apatite-type strontium chloride phosphate(10-10), outermost layer half a layer of Sr, subsurface O, from the bulk band edges; r2SCAN; valence band maximum below the vacuum level 5.1 eV